Simulation summary

Neutral vanadium on the aluminum site in rhombohedral VMoMnFeAl (space group R3m) (supercell size: 35 atoms, reference: pure elements) was studied in GGA-PBEsol, where its formation enthalpy equals 1.02 eV.
The (010) face of monoclinic ordered In0.2Al0.8P0.2As0.8 (space group Cm) (4.0 Å thick film) was studied in rMS-RPBEl (remark: doubtful: it includes the strain energy of another functional's geometry), where its surface energy per unit area equals 0.53 J/m^2.
Within GGA-PBEsol, the (10-10) face of trigonal InGeO3 (space group P-31m) (18.5 Å thick film) is found to have an E_vac − E_CBM of 4.43 eV.
Within r²SCAN+SOC, the (100) face of tetragonal YRh2Zn4 (space group P4_2/mnm) (7.4 Å thick film) is found to have an E_vac − E_F of 4.00 eV.
Within MACE-MPA-0 (machine-learned potential), monoclinic La2ZnSi (space group P2_1/m) is found to have a frequency of the lowest Γ-point optical mode (negative values denote imaginary frequencies) of 57.14 1/cm.
The (010) face of monoclinic ordered In0.6Ga0.4As0.2Sb0.8 (space group Cm) (4.4 Å thick film) was studied in HSE, where its theoretical band gap equals 1.69 eV.
The (001) face of cubic IrSbTe (space group P2_13) (6.4 Å thick film) was studied in N12-SX, where its theoretical band gap equals 0.78 eV.
A neutral phosphorus monovacancy in rhombohedral Al2NP (space group R3m) (supercell size: 52 atoms, reference: pure elements) was studied in LDA (remark: doubtful: it includes the strain energy of another functional's geometry), where its formation enthalpy equals 1.19 eV.